Computed values

formula; symmetry; system; observed; functional; remark; electrical resistivity at 300 K [μΩ cm]
HfNbP (hafnium niobium phosphide); P6̄2m; -; -; PBEsol; doubtful; 158.9
RuCu2; P-3m1; -; -; PBEsol; -; 12.1
Hf-V-Rh compound Hf₂V₃Rh; R3̄m; -; -; r²SCAN; -; 24.3
Sc-Zr-Al compound Sc₂ZrAl₆; P6/mmm; -; -; PBEsol; -; 15.5
Zr-Ru-Ni-Zn compound ZrRuNiZn; F4̄3m; -; -; PBEsol; doubtful: two programs disagree under PBEsol; 22.0
Mo-Al compound Mo₃Al; Immm; -; Mo3Al (Pm-3n): resistivity 45.9 μΩ cm (293 K); r²SCAN; -; 30.2
molybdenum mononitride; P6₃/mmc; at 1.5 GPa; -; PBEsol; -; 14.6
ZrRh2; P63/mmc; -; -; r²SCAN; -; 28.4
Ru-Cu compound RuCu₇; P4/mmm; -; -; PBEsol; -; 20.4
AgCu2AlS4; I-42m; -; -; PBEsol; -; 58.2
W-Pt-Ni compound WPtNi₂; I4̄m2; -; -; PBEsol; -; 25.0
Sr-Zr-Cu-Zn compound SrZrCu₂Zn₂; P3̄m1; -; -; r²SCAN; -; 34.9
Pd-Cu-Al compound PdCuAl₂; P4/mmm; -; -; PBEsol; -; 7.4
HfTa2W3; Amm2; on the lattice of TiTa2W3; -; PBEsol; -; 11.2
ordered TiIn₀.₂Al₀.₈; P4/mmm; -; -; r²SCAN; -; 20.0
Ti-Ta-Nb compound TiTaNb; P3m1; -; -; PBEsol; -; 49.5
YCuNiGe₂ (yttrium copper nickel germanide); I4̄m2; -; -; r²SCAN; -; 12.7
L11 PtPd; R-3m; -; -; r²SCAN; -; 9.7
ordered Hf₀.₅Ti₁.₅GaN; P3m1; in the HfV₃Ga₂N₂ lattice; -; r²SCAN; -; 19.5
Ag-La-Zn-In compound AgLaZnIn₂; I4mm; -; -; r²SCAN; -; 21.9
Al-Ti-Zn-Ga compound AlTiZnGa; Pmmm; -; -; r²SCAN; -; 7.2
Mg-Ni-Zn compound MgNiZn; Imma; in the MgIrZn lattice; -; PBEsol; -; 11.3
CaZn; Pm-3m; -; -; PBEsol; -; 14.7
Ti₄GaSnN₂ (titanium gallium tin nitride); P6̄m2; -; -; PBEsol; -; 24.4